Simulation summary

At the r2SCAN+rVV10 level, Zr2CoSi2 in Immm, #71 (on the lattice of Zr2PdSi2) shows a density of states N(E) averaged over approximately EF ± 0.2 eV of 0.657 states/eV per atom.
According to optPBE-vdW, CaTlInBrCl3 in Cm, #8 has a conduction-band effective mass of 0.62 m₀.
According to HSE06, ZrNiZnAl in P-3m1, #164 has a formation enthalpy of -0.47 eV/atom.
At the r2SCAN+rVV10 level, Hf2ZrAg in P4/mmm, #123 shows a theoretical electronic band gap of 0.00 eV.
At the r2SCAN level, Cs2Na2OAt2 in I4/mmm, #139 shows a theoretical electronic band gap of 1.62 eV.
According to HSEsol, ScInAl2N4 in P-4m2, #115 has a theoretical electronic band gap of 3.03 eV.
According to PBEsol, Sc2AlHg in Fm-3m, #225 has a cell volume per atom of 20.1 Å³/atom.
At the GW (G0W0 from HSE06) level, ordered In0.5Ga0.5Se in Cc, #9 shows a theoretical electronic band gap of 1.69 eV.
At the PET-OMAD-S+D3(BJ) (machine-learned potential) level, ZnSb2S in R3m shows a cell volume per atom of 25.0 Å³/atom.
At the rVV10 level, HfSnPtSeS5 in P1, #1 (remark: doubtful: the cell and its end members may not have kept one structure) shows a formation energy referenced to the P312 phases of HfSnPtS6 and HfSnPtSe6 of -3.849 meV atom⁻¹.
According to LDA, Ta3In in P4/mmm, #123 (remark: without LO-TO splitting) has a top zone-centre optical mode of 189 1/cm.
According to PBEsol+DMFT, MnCo2Al in Fm-3m (+1.6% biaxial strain in the (001) plane, other dimensions held) has a maximum long-time d-shell magnetic moment in the paramagnetic phase of 3.288 μ_B and a largest instantaneous d-shell magnetic moment of 3.502 μ_B.
At the r2SCAN+D3(BJ) level, ZrSn2S4Se2 in P3m1 (-1.5% uniaxial strain along [11-20]) (remark: without LO-TO splitting) shows a top zone-centre optical mode of 354 1/cm.
At the r2SCAN level, KHg2AlS4 in I222, #23 (at 1 GPa) shows a frequency of the lowest Γ-point optical mode (negative values denote imaginary frequencies) of 40.45 1/cm, an average high-frequency dielectric constant of 5.167 and an isotropically averaged refractive index n(λ → ∞) of 2.273.
According to PBEsol, TiNb2Mo3 in Cmm2, #35 (+1.2% biaxial strain in the (100) plane) has a cell volume per atom of 16.3 Å³/atom.
According to r2SCAN, MgHg3Se3Te in Pmm2 (remark: without LO-TO splitting) has a top zone-centre optical mode of 274 1/cm.